Calculated properties

CaBiTaO6 (space group P-31c, No. 163) by DFT-r2SCAN => gap slope with pressure 25.4 meV/GPa, calculated gap slope with log volume -2.19 eV, calculated least direct gap slope with log volume -2.44 eV, hydrostatic bulk modulus 86.2 GPa
Sr4SbPO (space group I4mm, No. 107) by r2SCAN+rVV10 => gap slope with pressure -28.9 meV/GPa, calculated gap slope with log volume 1.38 eV, calculated least direct gap slope with log volume 1.52 eV, hydrostatic bulk modulus 47.9 GPa
aluminum monotelluride (space group P63/mmc, No. 194) by r2SCAN+rVV10 => gap slope with pressure -266 meV/GPa, calculated gap slope with log volume 5.92 eV, calculated least direct gap slope with log volume -0.67 eV, hydrostatic bulk modulus 22.2 GPa
HoAgTe2 (space group P-421m, No. 113) by r2SCAN+rVV10 (remark: 4f levels left out) => gap slope with pressure -25.5 meV/GPa, calculated gap slope with log volume 1.25 eV, calculated least direct gap slope with log volume 0.96 eV, hydrostatic bulk modulus 49.0 GPa
zinc metagermanate (space group Pnma, No. 62) by DFT-r2SCAN => gap slope with pressure 48.2 meV/GPa, calculated gap slope with log volume -11.2 eV, calculated least direct gap slope with log volume -11.2 eV, hydrostatic bulk modulus 232 GPa
NaLaSe2 (space group R-3m, No. 166) by r2SCAN+rVV10 => gap slope with pressure -69.6 meV/GPa, calculated gap slope with log volume 2.58 eV, calculated least direct gap slope with log volume 2.12 eV, hydrostatic bulk modulus 37.0 GPa
V2OF5 (space group P1) by r2SCAN+U => gap slope with pressure -24.0 meV/GPa, calculated gap slope with log volume 0.56 eV, calculated least direct gap slope with log volume 0.65 eV, log moment slope with log volume 0.04, hydrostatic bulk modulus 23.1 GPa
MgPdPt2O6 (space group Cmmm) by DFT-r2SCAN => gap slope with pressure 16.3 meV/GPa, calculated gap slope with log volume -3.39 eV, calculated least direct gap slope with log volume -3.47 eV, hydrostatic bulk modulus 207 GPa
α-CrPO4-type SrCo2Fe(PO4)3 by r2SCAN+U => gap slope with pressure -3.0 meV/GPa, calculated gap slope with log volume 0.36 eV, calculated least direct gap slope with log volume 0.36 eV, log moment slope with log volume 0.04, hydrostatic bulk modulus 117 GPa
C8H6ClF3N2O4 (space group P-1, No. 2) by r2SCAN+rVV10 => gap slope with pressure -129 meV/GPa, calculated gap slope with log volume 1.58 eV, calculated least direct gap slope with log volume 1.59 eV, hydrostatic bulk modulus 12.3 GPa
WO2Cl2 (space group Pmc21) by r2SCAN+rVV10 => gap slope with pressure -118 meV/GPa, calculated gap slope with log volume 2.22 eV, calculated least direct gap slope with log volume 2.29 eV, hydrostatic bulk modulus 18.8 GPa
Li6Ge2O7 (space group P21/c, No. 14) by DFT-r2SCAN => gap slope with pressure 45.5 meV/GPa, calculated gap slope with log volume -3.71 eV, calculated least direct gap slope with log volume -3.71 eV, hydrostatic bulk modulus 81.5 GPa